Simulation summary

r2SCAN meta-GGA predicts that Lu2AlNbO7 (space group Cm) (under biaxial strain of +0.8% in the (001) plane) (remark: doubtful) has an electron effective mass of 2.73 m_e. DFT-LDA predicts that cubic monocalcium silicate perovskite (space group Pm-3m) (under biaxial strain of -2.25% in the (001) plane) has an electron effective mass of 0.41 m_e. DFT-LDA predicts that Na4HgP2 (space group R-3m) has an electron effective mass of 0.21 m_e. DFT (PBEsol) gives CuCNTe (space group P63mc) an electron effective mass of 0.67 m_e. LDA+U predicts that Pb2CdZnO2S2 (space group P3m1) (remark: doubtful) has an electron effective mass of 0.36 m_e. r2SCAN+rVV10 gives W3Se3S2Te (space group Cm) an electron effective mass of 0.59 m_e. HSE06 hybrid DFT predicts that InGa3Al3As7 (space group R3m) (under biaxial strain of -2.25% in the (0001) plane) has an electron effective mass of 0.09 m_e. DFT-LDA predicts that C12H28NiP2Se4 (space group P2_1/c) has an electron effective mass of 2.16 m_e. DFT (PBEsol) predicts that GeAs2O7 (space group P6_3/m) has an electron effective mass of 0.46 m_e. LDA+U gives MgCdZn2O4 (space group R3m) an electron effective mass of 0.18 m_e. mBJ gives beta-stannous sulfide (space group Cmcm) ((010) biaxial strain, ε_∥ = +2%, ε_⊥ = 0) an electron effective mass of 0.27 m_e. Measurements on unstrained SnS (Pnma) find an electron mass of 0.45 m_e (density-of-states, approximate). r2SCAN meta-GGA predicts that BeZnSnGeP4 (space group Ama2) (remark: doubtful: the gap is so narrow that the bands may be inverted) has an electron effective mass of 0.12 m_e.